Boltzmann equation in r²SCAN, with Si's mass set to 142.4 gives Na3Si3N5 (P-1) (temperature: 300, mass of: Si, mass: 142.4) an average lattice thermal conductivity at 300 K (BTE, r2SCAN) with the atomic mass of one element changed of 8.24 W m⁻¹ K⁻¹, a r2SCAN Boltzmann-transport lattice thermal conductivity κl along the best-conducting direction at 300 K after mass substitution on one element of 10.97 W m⁻¹ K⁻¹, a smallest principal component of the lattice thermal conductivity tensor at 300 K from the Boltzmann transport equation with r²SCAN and a modified mass for one element of 5.96 W m⁻¹ K⁻¹, a lattice thermal conductivity anisotropy κ_max/κ_min at 300 K with one element's mass changed (BTE, r2SCAN) of 1.84, a direction-averaged κL at 300 K without isotope scattering (r2SCAN phonon BTE, modified atomic mass for one element) of 8.29 W m⁻¹ K⁻¹ and an average phonon linewidth-to-frequency ratio at 300 K from the r2SCAN Boltzmann transport equation with the mass of one element modified of 1.32 %.
linear response in PBEsol predicts that Ca2Rh3Ge (R-3m) has a λ of 0.36.